Calculated properties

r2SCAN+rVV10 predicts that Rb2HfCl4F2 (C2/m, No. 12) has a spin-orbit-corrected cohesive energy E_coh of 4.46 eV/atom.